Simulation summary

N_Se in Zn4SeS3 (P-43m) (alloy with an ordered atomic arrangement) was studied in r²SCAN with HSE06 band edges (remark: a further charge may be stable; this method missed its lab check), where its most positive stable charge state equals 0.00 e and its lower end of the stable charge-state range equals -1 e.
Sn_S in zinc-blende ZnS (F-43m) was studied in r²SCAN with HSE06 band edges (remark: a further charge may be stable), where its most positive stable charge state equals 4 e and its lower end of the stable charge-state range equals -2 e.
Al_Cd in Mg3CdTe4 (P-43m) (alloy with an ordered atomic arrangement) was studied in HSE06 (remark: a further charge may be stable; this method missed its lab check), where its most positive stable charge state equals 1 e and its lower end of the stable charge-state range equals -1 e.
Within HSE06, C_Ga in GaAl3P4 (P-43m) (alloy with an ordered atomic arrangement) (remark: a further charge may be stable; this method missed its lab check) is found to have a most positive stable charge state of 1 e and a lower end of the stable charge-state range of -1 e.
Bi_Ga in zinc-blende gallium(III) antimonide (F-43m) was studied in DD-RSH-CAM (remark: a charge may not be stable), where its most positive stable charge state equals 2 e.
Within DD-RSH-CAM, Rh_Cd in wurtzite cadmium(II) sulfide (remark: a charge may not be stable) is found to have a most positive stable charge state of 2 e and a lower end of the stable charge-state range of -1 e.
Si_Ge in Ge4SeS3 (P-1) (ordered alloy, Wyckoff position 2i, coordinated by 3 S at an average distance of 2.44 Å) was studied in HSE06 (remark: a charge may not be stable), where its most positive stable charge state equals 2 e.
Within HSE06, Fe_i in Al2SbAs (P-4m2) (alloy with an ordered atomic arrangement) (remark: a lower state may be missing; a further charge may be stable; this method missed its lab check) is found to have a most positive stable charge state of 1 e and a lower end of the stable charge-state range of 0.00 e.